Simulation summary

NaLi<sub>2</sub>MnP<sub>2</sub> (I-42d) by r²SCAN -> volume 18.2 Å³/atom